a-InGaZnO₄, O atom (bonded to 2 In and 1 Zn; 3.60 Å from the defect) at interstitial H (charge -1; as a hydroxyl; nearest metals Zn at 2.2 Å, Zn at 2.4 Å, In at 2.8 Å, Ga at 2.9 Å and Zn at 3.1 Å) / r²SCAN (remark: such values missed their lab check; a learned potential made the glass; metals trap two of the electrons, and in HSE06 such forms are almost never as stable as charge +1; includes a lasting rearrangement of the glass) / ¹⁷O QCC (C_Q): 4.29 MHz / η (EFG): 0.47
tetragonal TiBaO₃, Al_Ti center / HSE (remark: the perfect host is probably unstable at 0 K; not checked against measurements) / most positive stable charge: 1 e / minimum stable charge q_min: -1 e
surface reaction HF(ads) → F(ads) + H(ads) on Co/Si-terminated CoSi(100) / harmonic transition-state theory on r2SCAN+rVV10//rev-vdW-DF2 (remark: the same calculation in rev-vdW-DF2 missed its lab check on barriers; the slab's lower magnetic state isn't used) / log10(kf/s⁻¹) at 200 °C: 7.3 / log10(kf/s⁻¹) at 300 °C: 8.0 / log10(kf/s⁻¹) at 400 °C: 8.6 / common logarithm of the rate constant of the back reaction in s⁻¹ per site, at 300 °C and unit coverages: -1.4 / log10 of the reactive sticking coefficient at 300 °C: -2.8
a-Ga₂O₃, O atom (neighbours Ga at 1.86 Å (which has 3 O), Ga at 1.88 Å (4 O), Ga at 1.90 Å (5 O); 2.98 Å from the defect) at an O vacancy (charge +1; the missing O was bonded to 4 Ga; nearest metals Ga at 1.8 Å, Ga at 2.2 Å, Ga at 2.2 Å, Ga at 2.3 Å and Ga at 3.4 Å) / HSE06 on r2SCAN geometries (remark: a learned potential made the glass; this form is never the stable one in HSE06) / spin-up minus spin-down s-electron count in the atomic PAW sphere: 0.005 electrons / atomic p spin population (PAW sphere): 0.053 electrons
elementary step Rh(CH₂CHCHCH₂)* + O* → Rh(CH₂CHCHCH)* + OH* on Rh(111) / r2SCAN+rVV10//rev-vdW-DF2 (remark: this method puts whole depositions too far uphill; the slab's lower magnetic state isn't used) / ΔE of reaction with adsorbates at infinite separation: -0.01 eV
HfZrO4 (P-1), interstitial Fe, an ordered alloy / r²SCAN (remark: a lower state may be missing) / m_loc(Fe), q = +3, PAW-sphere projection: 2.67 μ_B / m_loc(Fe), q = 0, PAW-sphere projection: 2.49 μ_B / m_loc(Fe), q = -1, PAW-sphere projection: 1.55 μ_B
clean RuAl(110) surface, surface Al atom (bonded to 6 Ru and Al, and to O of the adsorbate; 0.2 Å above the adsorbate-free surface's top heavy atom) beside reacted RuO4 (split into O2Ru (on Al and Ru) and 2 × O (on Al and Ru)), coverage 1.00 per nm² / r2SCAN ΔSCF on r2SCAN+rVV10 geometries (remark: its lab check passed, but had no case like this; other products may be lower) / Al 2p3/2 chemical shift referenced to the substrate's own Al 2p3/2 line: 0.50 eV / ΔBE_initial(Al 2p3/2) vs. substrate peak: 0.56 eV / final-state relaxation term in BE(Al 2p3/2) − BE(substrate Al 2p3/2): -0.06 eV
surface reaction Mo(NH₃)Cl₅(ads) → Mo(NH₃)Cl₄(ads) + Cl(ads) on the Mo/N-terminated (001) plane of β-Mo₂N / harmonic transition-state theory on rev-vdW-DF2 (remark: this method missed its lab check on barriers; further bonds break past the saddle) / log10(kf/s⁻¹) at 200 °C: 6.4 / log10(kf/s⁻¹) at 300 °C: 7.5 / log10(kf/s⁻¹) at 400 °C: 8.3 / common logarithm of the rate constant of the back reaction in s⁻¹ per site, at 300 °C and unit coverages: -16.7
the a fault with a vector of about [0 -0.5 0.33], which began as the Mo-rich antiphase boundary on (0 0 1) with displacement vector 1/3[0 0 1] in C11b MoSi2 / r²SCAN (remark: not checked against measurements; it slid to another displacement vector as it relaxed) / γ_APB at μ_Si = μ_Si(elemental): 1.989 J/m2
Ti₅Si₃ (P6₃/mcm), random substitution of titanium by silicon, 6.2 per 100 lattice sites, or 10% of the Ti sites, atoms at rest, averaged over directions / PBEsol + Kubo-Greenwood (remark: not checked against measurements; may be somewhat high, as the method gives the perfect crystal a resistivity too; the host has few or slow carriers, so it may be off severalfold) / residual resistivity ρ0: 178 micro-ohm cm / residual resistivity per unit defect concentration: 28 μΩ cm per % of sites
amorphous In-Ga oxide (In:Ga = 1:2), O atom (bonded to 3 Ga; 2.87 Å from the defect) (the lower in coupling of 2 such) at an O vacancy (charge 0; the missing O was bonded to 2 In and 1 Ga; nearest metals Ga at 1.6 Å, In at 1.9 Å, In at 2.4 Å, Ga at 3.0 Å and Ga at 3.4 Å) / r²SCAN (remark: such values missed their lab check; a learned potential made the glass) / ¹⁷O QCC (C_Q): 6.26 MHz / η (EFG): 0.19
a-HfO₂ (6.7 OH/nm²), reaction Hf(MeCp)2Me2 → Hf(MeCp)2Me* + Me* (Hf(MeCp)2Me2 = dimethylbis(methylcyclopentadienyl)hafnium), 1.19 nm² cell / optB88-vdW//r2SCAN+rVV10 (remark: not checked against measurements; one patch of a glass that a learned potential made; other bonds change too) / reaction energy to the adsorbed products relative to the separated reactants (annealed surface): -1.13 eV
Cu (111), bare, reaction HfCp(NMe2)3 → C11H22HfN3* + H* (by C-H scission; HfCp(NMe2)3 = (cyclopentadienyl)tris(dimethylamido)hafnium) at a full inhibitor layer of butyl(dimethylamino)dimethylsilane (bound by SiMe2(nBu)(NMe2) → SiC8H20N* + ½ H2; 1.3 per nm²), less one molecule per cell,, 1.48 nm² cell / r2SCAN+rVV10 (remark: not checked against measurements) / ΔETS (vs. separated reactants): -0.63 eV / ΔE‡ (from the adsorbed state): 0.65 eV / transition-state energy difference between the inhibited and uninhibited surfaces (inhibited − uninhibited, each at its best site): 0.01 eV / reaction energy with the products still adsorbed, referenced to the separated reactants: -0.85 eV
theta-Al₂O₃, (V_Al + V_O) complex, charge -2, spin 1/2, on the Al site with 4 O at a mean 1.77 Å and the O site with 3 Al at a mean 1.83 Å, about Cs symmetry, nucleus: O with 4 Al at 1.80 to 2.06 Å, 1.93 Å from the atom with the most spin, mean of 2 alike / r2SCAN on HSE06 geometries (remark: in a test radical the isotropic part was over 25% off the all-electron value) / a_iso(¹⁷O): -36.5 MHz / ¹⁷O axial hyperfine parameter b with A∥ = a + 2b: -4.52 MHz
LaPtSi2 (Cmcm), r2SCAN structure, axes c < a < b / LAK + Boltzmann transport with a constant mean free path (remark: not checked against measurements) / orbital magnetoresistance with the field perpendicular to the current (three-axis average, field × mean free path = 100 T nm): 2.1 % / orbital magnetoresistance with the field perpendicular to the current (three-axis average, field × mean free path = 1000 T nm): 44 % / orbital Δρ∥/ρ0 averaged over three axes at Bℓ = 100 T·nm: 0.81 % / orbital Δρ∥/ρ0 averaged over three axes at Bℓ = 1000 T·nm: 14 %
amorphous SiO2 with 4.1 OH per nm², reaction C3H9OSi* + H* → C3H10OSi at a full inhibitor layer of (dimethylamino)trimethylsilane (bound by SiMe3(NMe2) + H* → SiC3H9* + C2H7N; 2.8 per nm²), 1.45 nm² cell / r2SCAN+rVV10 (remark: this method missed its lab check on layers' densities and losses; one patch of a glass that a learned potential made; the slab has a lower form) / reaction energy before product desorption: 1.48 eV / overall reaction energy to the desorbed, non-interacting products: 2.16 eV / energy required to desorb the gaseous product: 0.68 eV
cubic Sc₂O₃ (Ia3̄), La_Sc center, on the 8a site with 6 O neighbours at a mean 2.12 Å, with the pure elements as reservoirs / r2SCAN with HSE06 band edges (remark: not checked against measurements) / E_form (EF at midgap): 1.78 eV / defect charge state q (EF at midgap): 0.00 e
polar orthorhombic (Pca21) Hf₀.₅Zr₀.₅O₂ with Sc on 6.25% of the cation sites and compensating vacancies on 1.56% of the O sites, stress-free, one quasi-random Hf15Zr15Sc2O63 cell, uniform polarization reversal through the tetragonal structure / r²SCAN (remark: the same calculation in r2SCAN+rVV10 missed its lab check; real films switch at far lower fields) / theoretical intrinsic coercivity from the steepest slope of the polarization-reversal path, forward: 11.6 MV/cm / intrinsic coercive field from max. dE/dP along the path, backward switching: 10.9 MV/cm
bare (110)-oriented tungsten surface, surface W atom (bonded to H and 10 W, and to C of the adsorbate; level with the adsorbate-free surface's top heavy atom) beside intact adsorbed MeCHO, coverage 0.88 per nm² / r2SCAN on r2SCAN+rVV10 geometries / Bader effective charge of tungsten in the ground state: 0.14 e / QTAIM charge of W in the presence of the core hole, including the hole's charge: -0.43 e
CH₂CCCCH adsorbate on Mo(110) / rev-vdW-DF2 / q_ads (Bader): -2.00 e / work function change upon adsorption at one adsorbate per 1.12 nm²: -0.26 eV / largest harmonic frequency of the adsorbed species: 3067 cm-1
pristine NiSi(010) in the Pnma setting with b as the smallest lattice parameter, O atom (bonded to H and C, and to Ni of the surface) of intact adsorbed acetic acid, coverage 0.89 per nm² / RPBE ΔSCF on r2SCAN+rVV10 geometries (remark: not checked against measurements; the thin slab distorts; the surface is metastable, as it has a lower form; at best metastable, as a reacted form is lower) / ΔBE(O 1s) vs. O bonded to H and C in AcOH(g), bare-surface work function added: -2.79 eV
gas-phase dissociation HfPhCl3 → HfCl3 + Ph / ωB97M-V//ωB97X-D3(BJ) (remark: not checked against measurements) / D_0: 3.86 eV
P + Au system (two neutral atoms in free space), lowest electronic state found, classical scattering by the repulsive part of the potential, by centre-of-mass energy / scalar-relativistic PBE0 (remark: not checked against measurements) / σm at 100 eV: 4.03 Å² / σm at 300 eV: 2.57 Å² / σm at 1000 eV: 1.37 Å² / σm at 3000 eV: 0.696 Å²
gaseous Co(N(CH3)2)(CO)3 / ωB97X-D3(BJ) (remark: a ground state's spin is unsure) / total dipole moment: 0.38 D